Simulation summary

With r2SCAN, we obtain for eta-Hf₃N₂ a bulk elastic modulus of 223 GPa.
Calculations on ThPd₅Cd₂ (Pbam) with r2SCAN yield a bulk elastic modulus of 123 GPa.
With r2SCAN+rVV10, we obtain for Y₇Bi₃Te₆ (P3̄1m) a density of 6.26 g/cm^3, a signed distance to the hull of all other phases (positive above) of 8 meV/atom, a cohesive energy per atom of 4.79 eV/atom and a DOS(E_F) of 0.02 per eV per atom.
With HSE06, we obtain for ordered Ta₂.₅Nb₀.₅Ir₂PtAl₂Sb (C2) a calculated electronic band gap E_g with SOC included of 0.71 eV.
Calculations on Mg₂Sn₃O₈ (P4₃32) with r2SCAN yield an elastic shear modulus of 53 GPa and a Young's modulus of 136 GPa.
With PBEsol, we obtain for ScAl (I4̄m2) a density of 3.16 g/cm^3 and a DOS(E_F) of 0.65 per eV per atom.
Calculations on the (01-12) surface of Mg8ThSi7F48 (R-3) with r2SCAN yield a specific surface energy of 0.4 J m⁻².
Calculations on the (111) surface of Nb6CuTe (Pm-3) with r2SCAN yield a specific surface energy of 1.9 J m⁻².